{"compound": "H interstitial in amorphous In-Ga-Zn-O (In:Ga:Zn = 1:1:4)", "system": "sample size 24 (sites that can act as electron traps), Fermi level at E_C", "method": "DD-PBE0", "remark": "a learned potential made the glass", "fraction of sites where charge state +1 has the lowest formation energy [%]": 88, "fraction of sites where charge state -1 has the lowest formation energy [%]": 12}
{"compound": "V_O containing one H in amorphous In_3Ga_2Zn_1O_x", "system": "sample size 23 (sites that can act as electron traps), Fermi level at E_C", "method": "DFT-r2SCAN", "remark": "a learned potential made the glass; not checked against measurements", "fraction of sites where charge state +1 has the lowest formation energy [%]": 100}
{"compound": "H_O in a-InZnO (In:Zn = 2:1)", "system": "sample size 18 (sites that can act as electron traps), Fermi level at E_C", "method": "DD-PBE0", "remark": "a learned potential made the glass; not checked against measurements", "fraction of sites where charge state +1 has the lowest formation energy [%]": 100}
{"compound": "H_O in a-GaZnO (Ga:Zn = 5:1)", "system": "sample size 24 (sites that can act as electron traps), Fermi level at E_C", "method": "HSE06 (relaxed in HSE06)", "remark": "a learned potential made the glass; not checked against measurements", "fraction of sites where charge state +1 has the lowest formation energy [%]": 67, "fraction of sites where charge state -1 has the lowest formation energy [%]": 33}